Calculated properties

polar orthorhombic (Pca21) HfO2 with Lu on 3.12% of the cation sites and Nb on 3.12% of the cation sites, stress-free, one quasi-random Hf30LuNbO64 cell, uniform polarization reversal through the tetragonal structure / r2SCAN+rVV10 (remark: not checked against measurements) / polarisation switching barrier: 77.6 meV per formula unit / energy of the switched state relative to the initial state, with the dopant sites unchanged: -1.1 meV per formula unit / Ps along c (ΔP/2): 53.9 μC/cm2